DFT results

Q: What does r2SCAN+rVV10 give for the (102) surface of MgCdZn2Se4 (I-42m)?
A: The specific surface energy is 0.54 J m⁻².

Task: estimate the r²SCAN result for the (21$\bar{3}$0) hcp vanadium surface (remark: perhaps lowered by a distortion).
Answer: specific surface energy 1.89 J m⁻²
When V (bcc, Im-3m) is measured, the mean surface energy is 2.5 J/m².

Task: estimate the r²SCAN result for the (213) chalcopyrite-type ZGP surface.
Answer: specific surface energy 1.00 J m⁻²

Q: What does r²SCAN give for the (13$\bar{2}$) Ta$_{2}$Ni$_{9}$Cu surface (C2/m, no. 12) (without spin polarization)?
A: The specific surface energy is 2.28 J m⁻².

Q: What does r²SCAN give for the (210) surface of Nb6FeAl (Pm-3)?
A: The specific surface energy is 2.38 J m⁻².

Task: estimate the r²SCAN result for a (10$\bar{1}$0)-oriented surface of magnesium boron nitride (Mg$_{3}$BN$_{3}$) (P6$_{3}$cm, no. 185).
Answer: specific surface energy 1.21 J m⁻²

Q: What does r²SCAN give for the (310) NaAu$_{4}$In$_{2}$ surface (I4/mcm, no. 140)?
A: The specific surface energy is 0.59 J m⁻².

Task: estimate the r²SCAN result for a (100)-oriented surface of calcium metagermanate (CaGeO$_{3}$) (I4$_{1}$/a, no. 88).
Answer: specific surface energy 2.11 J m⁻²

Q: What does r2SCAN+rVV10 give for the (11$\bar{2}$0) BiAsTeSe$_{2}$ surface (R3m, no. 160)?
A: The specific surface energy is 0.52 J m⁻².

Q: What does r²SCAN give for the (100) Ta$_{2}$Ni$_{3}$Se$_{8}$ surface (Pbam, no. 55) (without spin polarization)?
A: The specific surface energy is 0.20 J m⁻².

Q: What does r2SCAN+rVV10 give for the (001) AgCd$_{2}$AlTe$_{4}$ surface (I$\bar{4}$2m, no. 121)?
A: The specific surface energy is 0.44 J m⁻².

Task: estimate the r²SCAN result for the (001) BaMg$_{2}$O$_{3}$ surface (Immm, no. 71).
Answer: specific surface energy 0.93 J m⁻²